First-principles data

We ran WC on Sn2Ta2La (No. 139) and found that its density of states within about 0.4 eV of the Fermi level is 0.451 states/eV per atom.
When anti-ThCr2Si2-type BiGd2O2 is calculated with HSE06, the calculated band gap is 0.00 eV.